Calculated properties

RuRhGa2 [P4/mmm]
functional: DFT (PBEsol)
remark: without LO-TO splitting
ω_max(Γ): 261 cm^-1

hcp Ag [P63/mmc], +2% biaxial strain in the (11-20) plane
functional: DFT (PBEsol)
remark: without LO-TO splitting
ω_max(Γ): 155 cm^-1

HfCo2Ga [Fm-3m], -3% uniaxial strain along [111]
functional: HSE12
remark: doubtful; without LO-TO splitting
ω_max(Γ): 237 cm^-1

Sr4SeS2Te [Pmmm, orthorhombic]
functional: r2SCAN meta-GGA
remark: without LO-TO splitting
ω_max(Γ): 218 cm^-1

HfSnS4 [P3m1, trigonal], under uniaxial strain of +3% in the [1-100] direction
functional: r2SCAN+D3(BJ)
remark: without LO-TO splitting
ω_max(Γ): 352 cm^-1

CuIn2SnBi [P3m1, trigonal]
functional: r2SCAN meta-GGA
remark: without LO-TO splitting
ω_max(Γ): 161 cm^-1

Ag2ZnPbTe4 [I-4, tetragonal]
functional: r2SCAN meta-GGA
remark: without LO-TO splitting
ω_max(Γ): 169 cm^-1

Mg2HfZn3 [P4/mmm, tetragonal]
functional: DFT (PBEsol)
remark: without LO-TO splitting
ω_max(Γ): 238 cm^-1